Computed values

| formula | symmetry | case | method | remark | result |
|---|---|---|---|---|---|
| Ba2LaNbO6 | C2/m, monoclinic | +1.5% biaxial strain in the (010) plane, other dimensions held | DFT-PBEsol | - | electron effective mass 0.79 m₀ |
| CuZnCl4 | P-4m2, tetragonal | - | PBE+D3(BJ) | - | electronic density of states near the Fermi level (within about 0.2 eV) 0.598 states/eV per atom; spin polarization near the Fermi level -53.89 %; maximum local spin moment 0.477 μ_B |
| In6SbAs5 | P3m1, trigonal | -3% uniaxial strain along [0001] | DFT-PBE | - | E_strain 7.011 meV per atom; uniaxial stress (+ tensile, − compressive) -2.393 GPa |
| W4Ag | I4/mmm, tetragonal | - | DFT-PBE | - | electronic density of states near the Fermi level (within about 0.2 eV) 0.917 states/eV per atom; direction-averaged Drude plasma frequency 3.852 eV; intraband plasma energy for polarisation parallel to the basal plane 3.665 eV; c-axis Drude plasma frequency 4.202 eV; product of resistivity and electron mean free path, averaged over directions 11.59 10⁻¹⁶ Ω m²; resistivity–mean free path product in the basal plane 12.28 10⁻¹⁶ Ω m² |
| Sn5Si3 | Cm | - | DFT-PBEsol | - | E_f 0.14 eV per atom |
| Eu2CrMnBi4 | Imm2, orthorhombic | - | DFT-PBE | - | lattice parameter a 4.532 Å; lattice constant b 4.555 Å; cell length c 21.76 Å; ρ 9.219 g/cm³; average nearest-neighbour interatomic distance 3.075 Å |
| Ba2CdAs2 | Cmc21 | - | DFT-PBEsol | - | calculated direct band gap 0.452 eV |
| B2 AuMg | Pm-3m, cubic | +1.2% uniaxial strain along [001] | DFT-PBE | - | ρ 10.18 g/cm³; average nearest-neighbour interatomic distance 2.863 Å; minimum distance from Au to its nearest neighbors 2.863 Å; d_max from Au to its first coordination shell 2.863 Å; mean lateral strain ε_lat -0.498 % |
| Cr2Ge2O7 | C2/m, monoclinic | - | PBE+U | - | magnetization M 0.00 μB per atom |
| Cd5HgS6 | Cm | +1.5% biaxial strain in the (001) plane | Stillinger-Weber (force field) | - | cell volume per atom 25.4 A^3/atom |
| HfTi3Si2Ge2 | Pm, monoclinic | +2% uniaxial strain along [100] | DFT-PBE | - | electronic density of states near the Fermi level (within about 0.2 eV) 0.302 states/eV per atom; E_strain 4.662 meV per atom; uniaxial stress (+ tensile, − compressive) 4.507 GPa |
| TaWMo2Se8 | Pmm2 | +2% biaxial strain in the (010) plane | PBE+D3(BJ) | doubtful | electronic density of states near the Fermi level (within about 0.4 eV) 0.262 states/eV per atom |
| WS3 | Cmcm, orthorhombic | - | DFT-PBE | - | cell volume per atom 43.4 A^3/atom |
| Hf3Ti2O10 | I4/mmm, tetragonal | - | DFT (r2SCAN) | - | cell volume per atom 10.1 A^3/atom |
| B20 CoSi | - | -1% uniaxial strain along [001] | GFN1-xTB (tight binding) | - | cell volume per atom 11.4 A^3/atom |
| FeNiF4 | Cmmm, orthorhombic | - | DFT-PBEsol | - | magnetization M 1.00 μB per atom |